{"formula": "SrCa", "sg": "R-3m", "xc": "DFT-PBEsol", "bulk modulus [GPa]": 14}
{"formula": "CdGaInO4", "sg": "#160", "xc": "HSEsol", "calculated smallest valence-to-conduction band gap at the same k-point [eV]": 1.979}
{"formula": "ZnO (zinc(II) oxide)", "sg": "#186", "xc": "HSE06@PBE", "calculated smallest valence-to-conduction band gap at the same k-point [eV]": 2.388, "lab value": "ZnO (wurtzite, P63mc): band gap = 3.2 eV"}
{"formula": "simple cubic germanium", "xc": "DFT-PBEsol", "lattice parameter a [Å]": 2.667, "density [g/cm³]": 6.361, "avg. NN distance rNN [Å]": 2.667, "shortest Ge nearest-neighbor distance [Å]": 2.667, "lab value": "Ge (fcc, Fd-3m): density = 5.32 g/cm³ (293 K)"}
{"formula": "AlBiTi2O6", "sg": "#123", "case": "at 7.5 GPa", "xc": "DFT (r2SCAN)", "lattice parameter a [Å]": 3.856, "unit cell dimension c [Å]": 7.723, "density [g/cm³]": 6.185, "avg. NN distance rNN [Å]": 2.075, "shortest Ti–neighbor distance in the first coordination shell [Å]": 1.898, "largest Ti–ligand distance in the first coordination shell [Å]": 1.964}
{"formula": "ordered In0.75Al0.25P0.875As0.125", "sg": "#156", "xc": "PET-OMAD-S (machine-learned potential)", "remark": "without LO-TO splitting", "highest optical phonon frequency at Γ [cm-1]": 423}
{"formula": "PdTeSe", "sg": "#156", "case": "+1.5% biaxial strain in the (0001) plane", "xc": "DFT-PBE", "remark": "doubtful", "avg. Fermi velocity vF [10⁵ m/s]": 5.854}
{"formula": "Zn6STe5", "sg": "#8", "case": "+2% biaxial strain in the (010) plane", "xc": "DFT-PBE", "largest Te–ligand distance in the first coordination shell [Å]": 2.745, "εzz (z normal to the (010) plane) [%]": -1.295}